NbVBa₂O₆ (space group P4/mmm) was studied in MS2 (remark: doubtful), where its maximum atom-resolved spin moment equals 1.608 Bohr magnetons.
Mn₂KF₇ (space group Cmmm) was studied in r2SCAN, where its maximum atom-resolved spin moment equals 3.760 Bohr magnetons.
Within PBE, Ni₃Co₆V₂Ti (space group R-3m) is found to have a maximum atom-resolved spin moment of 0.730 Bohr magnetons.
FeTa₅B₄ (space group P-3m1) was studied in PBE, where its maximum atom-resolved spin moment equals 1.940 Bohr magnetons.
K2VF7 (space group Pmmn) was studied in PBE+U, where its maximum atom-resolved spin moment equals 0.000 Bohr magnetons.
HfNbTi2O8 (space group Pmmm) (+2% biaxial strain in the (100) plane, other dimensions held) was studied in PBE, where its maximum atom-resolved spin moment equals 0.211 Bohr magnetons, its energy relative to the unstrained structure equals 11.64 meV atom⁻¹ and its mean biaxial stress (tension positive) equals 7.927 GPa.
VBa₂Si₂O₈ (space group P4bm) was studied in PBE+U, where its maximum atom-resolved spin moment equals 1.040 Bohr magnetons.
AlFeLa₂O₆ (space group Fm-3m) (at 3 GPa) was studied in PBE+U, where its maximum atom-resolved spin moment equals 4.302 Bohr magnetons.